* Ir(CO) adsorbate on the Si-terminated (011) surface of IrSi (axis setting b < a < c) precovered with 15.3 Si atoms per nm², supercell area of 1.57 nm²: optB88-vdW//rev-vdW-DF2 (remark: the same calculation in rev-vdW-DF2 missed its lab check on clean surfaces; the surface itself rearranges; the layer rearranges into a lower form than its reference; an adsorbed state may be short-lived; the layer is metastable) formation energy relative to Ir(s), CH4(g), H2O(g) and H2(g) 0.14 eV, change in adsorption energy relative to the clean surface (positive = weaker binding) -1.21 eV
* fluorine interstitial defect in a-Ga-Zn-O, Ga/Zn = 1/2, site where it relaxes to a fluoride ion in the -1 charge state, d(F–Zn) = 1.91, 2.11, 2.32 Å, EF = EC, μ_F = ½E(F2): HISS (remark: a learned potential made the glass; not checked against measurements; one site in one model) defect formation energy E^f[X^q] for q = -1 -4.50 eV
* CHCHCHCHCC on Rh(100): r2SCAN+rVV10//rev-vdW-DF2 (remark: the same calculation in rev-vdW-DF2 missed its lab check) ΔE_form (ref. CH4(g) and H2(g)) 5.65 eV
* Al(CH3)2 on Al/Rh-terminated RhAl(110) in the presence of preadsorbed rhodium (15.8 × 10¹⁴ atoms/cm²), supercell area of 1.01 nm²: r2SCAN+rVV10//rev-vdW-DF2 (remark: the same calculation in rev-vdW-DF2 missed its lab check on clean surfaces; an adsorbed state may be short-lived) energy of formation from Al(s), CH4(g) and H2(g) -0.73 eV, change in adsorption energy relative to the clean surface (positive = weaker binding) -0.51 eV